Calculated properties

Within ωB97M-V/SMD//B3LYP-D4 with no outer waters and a literature proton hydration energy, the acid dissociation [Zr(C2O4)2(H2O)4] ⇌ [Zr(C2O4)2(OH)(H2O)3]⁻ + H⁺ in water (ligand, in any protonation state: oxalate) (remark: this method missed its lab check; the method's mean absolute error on like measurements is 4.1 log units) is found to have a dissociation constant (pKa, 25 °C) of -0.4 and a ΔrG° at 25 °C of -2.4 kJ/mol.
Sn_3 adsorbed on pristine CoSi2(111) with an outermost Si-Co-Si trilayer (most stable structure that is 3D or stands on the surface) was studied in r2SCAN+rVV10, where its shortest intracluster Sn–Sn distance equals 2.81 Å, its closest contact with a surface Co atom equals 2.53 Å, its Bader net charge on the supported cluster (positive = electron-deficient) equals 0.63 e, its ms of the cluster (Hirshfeld, net) equals 0.3 μB and its cluster–substrate binding energy excluding the relaxation of the detached cluster (positive = bound) equals 5.33 eV.
A Si atom (in SiH3; bonded to 3 H, and to As of the surface) of the adsorbed product of the step SiH3(NiPr2) → SiH3* + NiPr2* on clean (110) surface of InAs (areal coverage of 0.64 per square nanometer) was studied in r2SCAN ΔSCF on r2SCAN+rVV10 geometries (remark: not checked against measurements; the product may have lower forms), where its ΔEB(Si 2p3/2) relative to gaseous SiH3(NiPr2) (reference Si bound to 3 H and N) equals -1.15 eV, its ΔEIS(Si 2p3/2) vs. Si bonded to 3 H and N in gaseous SiH3(NiPr2) equals 1.05 eV and its screening contribution to the Si 2p3/2 CLS relative to gas-phase SiH3(NiPr2) (Si bonded to 3 H and N) equals -2.20 eV.
The etch step (*O)SiF3 + HF(g) + NH3(g) → *OH + NH3(g) + SiF4(g) (HF breaking the last Si-O back bond, with NH3 as the proton's relay; once the site has reacted with 2 HF) on a-SiO2 (1.4 free OH nm⁻²) (at the Si atom initially coordinated to three F at 1.56, 1.57 and 1.58 Å and one O at 1.59 Å, breaking the 1.59 Å bond, 1.45 nm² supercell) was studied in r2SCAN+rVV10 (remark: one patch of a glass that a learned potential made; one site of one small amorphous model; the surface is metastable, as it has a lower form), where its energy of the highest occupied state of the initial slab, referenced to vacuum equals -8.30 eV, its energy of the lowest unoccupied state of the initial slab, referenced to vacuum equals -2.38 eV, its slab HOMO energy vs. vacuum after reaction, with any gas-phase product removed equals -8.02 eV and its vacuum-referenced energy of the slab's lowest unoccupied state after reaction and desorption of any volatile product equals -2.07 eV.
GaAlAs2 (P-4m2) with Be on 12.5% of the Al sites (1.4×10²¹ cm⁻³) (ordered alloy, periodic array of neutral dopants, at the undoped r2SCAN lattice, no spin-orbit coupling) was studied in HSE06 on r2SCAN geometries (remark: this method missed its lab check), where its absorption-edge blueshift of the pristine host in the rigid-band approximation (RBA) at equivalent hole doping equals 0.389 eV, its Drude effective mass for an equal density of holes in the rigid bands of the undoped host equals 0.494 m_0 and its rigid-band unscreened plasma energy of the pristine host at equal hole density equals 1.95 eV.
The Nb_Hf defect in HfB2 (space group P6/mmm) (chemical-potential range limited by precipitation of the pure elements or by vacancies forming spontaneously, without other compounds as competing phases) was studied in DFT-r2SCAN (remark: not checked against measurements; may not be converged with the cell's size), where its solution energy of Nb under Hf-rich conditions, relative to bulk Nb equals 0.89 eV and its solution energy of Nb under B-rich conditions, relative to bulk Nb equals -2.32 eV.
Within DD-PBE0 on HSE06 geometries, the (S_Si–Sb_Si) defect complex in Si (charge 0, spin 1/2, about C3v symmetry, nucleus: Si with 4 Si at 2.36 Å, 4.46 Å from the atom with the most spin, mean of 3 alike) (remark: the cell is far too small for this state; the isotropic part lacks core polarization) is found to have a ²⁹Si Fermi contact term of -14.1 MHz and an anisotropic ²⁹Si hyperfine constant b (A∥ = a + 2b) of 0.04 MHz.
An O atom (neighbours Ga at 1.82 Å (which has 3 O), Zn at 1.90 Å (4 O), Ga at 1.96 Å (5 O); 3.02 Å from the defect) at an O vacancy holding one H (charge 0; as H on metal; the missing O was bonded to 1 Ga and 3 Zn; nearest metals Zn at 1.8 Å, Zn at 1.9 Å, Ga at 1.9 Å, Ga at 2.9 Å and Zn at 3.0 Å) in a-GaZnO (Ga:Zn = 1:1) was studied in DFT-r2SCAN (remark: a learned potential made the glass; it may ionize in a larger cell; this form is never the stable one in HSE06), where its s-projected atomic spin population (PAW sphere) equals 0.007 electrons and its p-electron spin moment of the atom within its PAW sphere equals 0.042 electrons.
gaseous Mo(CO)5(SMe2)⁺ (doublet, cation of: pentacarbonyl(dimethyl sulfide)molybdenum) was studied in ωB97X-D3(BJ), where its max Hirshfeld ρ_spin on one CO ligand equals 0.11 and its Hirshfeld spin population on the dimethyl sulfide ligand equals 0.08.
Within TASK, near-interface C interstitial in the nitrided SiO2/4H-SiC(11-20) stack (0.1 Å deep in amorphous SiO2 measured from interface 2, +2 state with 1 H, 1 N and 1 Si neighbours, -2 state with 1 O and 2 Si neighbours) (remark: one site in one model; one charge is only metastable; the defect moves or rebonds away from this site; the same calculation in HSE06 missed its lab check) is found to have a thermodynamic charge-state transition energy (+2/+1) measured from the valence band top of 4H-SiC of -0.14 eV and a thermodynamic charge-state transition energy (+1/0) measured from the valence band top of 4H-SiC of -0.23 eV.
Within DFT-HSE06, a V_N–H complex near the HfO2/GaN(0001) interface (1.5 Å deep in GaN, interface 1, Ga-face (0001) GaN/HfO2) (remark: one site in one model; one charge is only metastable; the passivant doesn't stay bonded at the defect; includes a wider rearrangement of the stack; its depth differs with its charge; this method missed its lab check) is found to have an E(+2/+1) − EV, with EV of GaN of 3.56 eV.
Within ωB97M-V/SMD//B3LYP-D4, the first transition state in the aqueous cleavage of the Si-Si bond of SiHF2-SiH3 (a cluster model of silicon) by HF with H3O⁺ (3 further explicit waters, etchant at 1 mol/L, its parts already together, associative path; at this point: Si-F forms) is found to have a WBI(Si–Si_leaving) of 0.95, an IAO partial charge of the central Si of 1.32 e, a partial charge on the leaving silicon from intrinsic atomic orbital analysis of 0.35 e and a Si-F Wiberg bond order (forming bond) of 0.17.
Within RPBE//rev-vdW-DF2, atomic O adsorbed on Ru(0001) precovered with 1.3 cod per nm² (1.59 nm² cell, cod: 1,5-cyclooctadiene) (remark: the same calculation in rev-vdW-DF2 missed its lab check on clean surfaces) is found to have a formation energy relative to H2O(g) and H2(g) of -0.09 eV.
aqueous-phase Ti–O bond scission via O-attack of NH2OH on the TiO2 model cluster Ti(OH)3-OTi(OH)3 (with 3 extra explicit water molecules and 1 M etchant, route where the new group first attaches to the metal) was studied in PBE0-D3(BJ)/SMD//B3LYP-D4 (remark: this method missed its lab check; the metal has fewer neighbors than in many solids, so may react far more easily than its film; the metal may hold too few waters; ωB97M-V's barriers on metals are below measured ones; forms with a further bridge, which can be much lower, were left out), where its Gibbs free energy of activation ΔG‡ at 25 °C for the greatest climb from the reactants or any previously reached minimum equals 46.5 kJ/mol and its log10 of the Eyring rate constant per bond (s⁻¹) at 25 °C and 1 M etchant equals 4.6.
Within DD-PBE0 on HSE06 geometries, the (O_N–Ti_Al) defect complex in AlN (charge -1, spin 3/2, about C1 symmetry, nucleus: Al with 1 O at 1.80 Å and 3 N at 1.86 to 1.88 Å, 3.21 Å from the atom with the most spin) (remark: the isotropic part lacks core polarization) is found to have a ²⁷Al isotropic hyperfine coupling constant of 8.38 MHz and an axial part b of the aluminum-27 hyperfine interaction (A∥ = A_iso + 2b) of 0.57 MHz.
a near-interface Si vacancy in SiO2/Si(111) (d = 4.7 Å into Si from interface 2, 4 bonded Si neighbours) was studied in DFT-HSE06 (remark: one site in one model; this method missed its lab check), where its ε_vert(0→-1) − EV(Si) equals 1.06 eV, its E_relax after vertical transition (0 → -1) equals 0.20 eV, its ε_vert(-1→0) − EV(Si) equals 0.68 eV, its E_relax after vertical transition (-1 → 0) equals 0.17 eV and its ΔQ = (Σ mi ΔR_i²)^½ between charge states 0 and -1 equals 2.5 amu^½ Å.
the gas-phase ligand exchange Cu(P(CH3)3)(acac) + Si2H6 → CuH(P(CH3)3) + CH3C(O)CHC(CH3)OSiH2SiH3 (acac: acetylacetonate) was studied in ωB97M-V//ωB97X-D3(BJ) (remark: not checked against measurements), where its reaction enthalpy ΔHr (298 K) equals 82.7 kJ/mol, its reaction Gibbs energy ΔrG at 100 °C and 1 bar equals 81.8 kJ/mol, its reaction Gibbs energy ΔrG at 200 °C and 1 bar equals 81.0 kJ/mol, its reaction Gibbs energy ΔrG at 300 °C and 1 bar equals 80.2 kJ/mol and its reaction Gibbs energy ΔrG at 400 °C and 1 bar equals 79.2 kJ/mol.
Sn on Ga's site next to a vacancy of As in zinc-blende GaAs (space group F-43m) (charge +1, spin 1/2, about Cs symmetry, nucleus: As with 3 Ga at 2.44 to 2.46 Å and 1 Sn at 2.73 Å, 5.99 Å from the atom with the most spin) was studied in DFT-HSE06 (remark: this charge is never the stable one; the isotropic part lacks core polarization; in a test radical the isotropic part was over 25% off the all-electron value), where its ⁷⁵As A-tensor principal value closest to zero equals 232 MHz, its arsenic-75 hyperfine tensor eigenvalue with the middle absolute value equals 235 MHz and its ⁷⁵As principal hyperfine coupling constant of largest magnitude equals 308 MHz.
gaseous SbCl3(NMe3) (name: trichloro(trimethylamine)antimony) was studied in G0W0@ωB97X-D3(BJ)//ωB97X-D3(BJ) (remark: not checked against measurements), where its vertical ionization energy from occupied level 2 (counted from the HOMO, degenerate levels as one) equals 10.7 eV, its vertical ionization energy from occupied level 3 (counted from the HOMO, degenerate levels as one) equals 10.8 eV, its vertical ionization energy from occupied level 4 (counted from the HOMO, degenerate levels as one) equals 11.3 eV, its vertical ionization energy from occupied level 5 (counted from the HOMO, degenerate levels as one) equals 11.7 eV, its vertical ionization energy from occupied level 6 (counted from the HOMO, degenerate levels as one) equals 12.6 eV and its vertical ionization energy from occupied level 7 (counted from the HOMO, degenerate levels as one) equals 13.1 eV.
Within DLPNO-CCSD(T)/CBS//B3LYP-D4 plus ωB97M-V/SMD solvation, the reaction HOCl + GeH(GeH3)3 → HCl + Ge(OH)(GeH3)3 in aqueous solution (1 M in pure H2O, no dissociation, no explicit solvent waters) (remark: checked against only a few measurements) is found to have a Gibbs free energy change for the reaction at 25 °C of -267.2 kJ/mol.
Within optB88-vdW//rev-vdW-DF2, adsorbed Al(C2H5)3 on the Al-terminated (001) surface of θ-CuAl2 with a hexafluoroacetylacetonate (hfac) precoverage of 1.1 per nm² (1.83 nm² cell, hfac: hexafluoroacetylacetonate) (remark: the same calculation in rev-vdW-DF2 missed its lab check on clean surfaces; the surface itself rearranges) is found to have an adsorption energy E_ads (negative = bound) of -1.64 eV.
Within r2SCAN+rVV10//rev-vdW-DF2, scission of surface-bound CCF2 into surface-bound CF2 and a carbon adatom on Rh(100) (remark: not checked against measurements) is found to have a reaction energy with each species adsorbed separately of -0.73 eV.
Within TASK on r2SCAN geometries, Cl-doped GaN (P63mc, 2.78% of N sites substituted, 1.2×10²¹ cm⁻³) (periodically repeated neutral dopants, lattice constants fixed at the undoped r2SCAN values, no SOC) (remark: not checked against measurements) is found to have a Fermi level position above the CBM (pristine host, same electron density, compensating jellium) of 1.824 eV.
Within RPBE at r2SCAN's lattice, the (Li_Ga–N_O) defect complex in monoclinic Ga2O3 (charge +2, at a 3-fold site of O and a 4-fold site of Ga, C1 symmetry, local vibrational mode: the 3rd highest of 3) (remark: its lab check passed, but had no case like this; may lie within the host's longitudinal optical band) is found to have a harmonic vibrational frequency (80-site supercell, single k-point) of 802 1/cm.
the reaction SiH2Cl2* → SiHCl2* + H* on Si-terminated PtSi(011) (axes b < a < c) precovered with 3.8 CH3 per nm² (supercell area of 1.58 nm²) was studied in optB88-vdW//rev-vdW-DF2 (remark: the same calculation in rev-vdW-DF2 missed its lab check on clean surfaces' barriers), where its forward activation barrier from the adsorbed reactant equals 0.29 eV, its transition-state energy relative to the separately adsorbed products equals 1.52 eV, its apparent activation energy relative to the gas-phase reactant equals -0.24 eV and its ΔEa,app (covered − clean), with gas-phase reference states equals -0.17 eV.
An In atom (bonded to 4 O and 1 H; to 5 O without the defect; 1.93 Å from the defect) at an O vacancy holding two H (charge +2; as one H on metal and a hydroxyl; the missing O was bonded to 2 In and 1 Ga; nearest metals Ga at 1.8 Å, In at 2.0 Å, In at 2.3 Å, In at 3.2 Å and In at 3.5 Å) in amorphous InGaZnO_x (In/Ga/Zn molar ratio 10/1/1) was studied in DFT-r2SCAN (remark: not checked against measurements; a learned potential made the glass; without the cell's charged background, about 0.2 eV higher per unit of positive charge; with the core hole its sign may differ), where its ΔEB(In 1s, initial state) with respect to the pristine-film In average equals 0.30 eV and its In 1s binding energy shift without final-state effects, relative to the same atom in the absence of the defect equals 0.43 eV.
Within r2SCAN with half a core hole, an O atom (neighbours Ga at 1.82 Å (which has 4 O), Ga at 2.01 Å (5 O), In at 2.16 Å (6 O), In at 2.20 Å (7 O)) in a-InGaO (In:Ga = 1:1) (undefected host, quenched structure no. 8, broadening width 1 eV, energies corrected to reproduce the experimental peak in ZnO) (remark: such values missed their lab check; a learned potential made the glass) is found to have an onset energy of the oxygen K-edge NEXAFS spectrum at the 0.25 Mb level of 532.82 eV, a centroid energy of the O K-edge absorption spectrum between 528 and 548 eV of 539.25 eV, an O K-edge XANES peak energy (peak 1 of 3) of 534.5 eV, a position of the 2nd of 3 oxygen K-edge absorption peaks of 538.2 eV and an O K-edge XANES peak position (peak 3 of 3) of 543.8 eV.
A Ta atom (bonded to 1 H at 1.78 Å, 2 O at 2.03 to 2.10 Å and 5 N at 2.25 to 2.44 Å; bonded to the added H; 0.5 Å outside the electrode's outer plane) at interstitial H (1.8 Å into the amorphous HfO2 from the electrode's outer plane) in a stack of amorphous HfO2 capacitor with TaN(001) electrodes and 4.8 excess O atoms per nm² was studied in LAK ΔSCF on r2SCAN geometries (remark: atoms' shifts narrowly missed their lab check; one small model of the interface; the stack has a lower, rebuilt form), where its XPS binding-energy shift of Ta 4f from the same atom's defect-free value equals -0.10 eV.
The (As_Si–Sc_Si) defect complex in 4H-SiC (space group P6_3mc) (energetically preferred configuration in each charge state) was studied in DFT-HSE06 (remark: not checked against measurements), where its defect level E(+1/0) − Ev, hydrostatic strain with ΔV/V₀ = -1.5% equals 0.255 eV, its defect level E(+1/0) − Ev, hydrostatic strain with ΔV/V₀ = +1.5% equals 0.227 eV, its Fermi level above EV at which the stable charge state changes between +1 and 0, with -2% biaxial strain in the (001) plane equals 0.198 eV, its Fermi level above EV at which the stable charge state changes between +1 and 0, with +2% biaxial strain in the (001) plane equals 0.112 eV, its Fermi level above EV at which the stable charge state changes between +1 and 0, for the lowest-energy defect orientation at -1% strain under uniaxial stress along [100] equals 0.186 eV and its Fermi level above EV at which the stable charge state changes between +1 and 0, for the lowest-energy defect orientation at +1% strain under uniaxial stress along [100] equals 0.201 eV.
Within DFT-HSE06, P on Ga's site in zinc-blende GaP (space group F-43m) (net spin 1 μB at charge +1 and 0 μB at charge 0) (remark: one vibration describes it poorly; from an extrapolated curve; such barriers missed their lab check, and real ones can be far lower) is found to have a classical h⁺ capture barrier (CCD curve crossing, q_initial = 0) of 0.02 eV.
Within DFT-r2SCAN, an O atom (bonded to 3 Ga; 2.23 Å from the defect) at interstitial H (charge -1; as a hydroxyl; nearest metals Ga at 2.5 Å, In at 2.7 Å, Ga at 2.7 Å, Ga at 2.9 Å and Ga at 2.9 Å) in a-InGaO (In:Ga = 1:5) (remark: such values missed their lab check; a learned potential made the glass; metals trap two of the electrons, and in HSE06 such forms are almost never as stable as charge +1) is found to have a ¹⁷O quadrupolar coupling constant C_Q of 4.27 MHz and an EFG asymmetry parameter η of 0.47.
A Ga atom (neighbours O at 1.84, 1.86, 1.86 and 1.86 Å; nearest metal Ga at 2.75 Å; 4.21 Å from the defect) at an O vacancy with one H 2.3 Å away (charge 0; as H on metal; the missing O was bonded to 3 Ga; the metals nearest to the vacant site are Ga at 1.6 Å, Ga at 1.7 Å, Ga at 1.9 Å, Zn at 3.2 Å and Ga at 3.3 Å) in amorphous Ga-Zn oxide (Ga:Zn = 5:1) was studied in HSE06 on r2SCAN geometries (remark: not checked against measurements; a learned potential made the glass; this method's Ga and In couplings were 30 to 70% too small in two measured radicals; the isotropic part lacks core polarization; this form is never the stable one in HSE06), where its ⁶⁹Ga Fermi-contact hyperfine constant equals 62.6 MHz, its smallest-magnitude principal value of the ⁶⁹Ga hyperfine tensor equals 60.4 MHz, its intermediate-magnitude principal value of the ⁶⁹Ga hyperfine tensor equals 60.5 MHz and its largest-magnitude ⁶⁹Ga A-tensor principal component equals 67.0 MHz.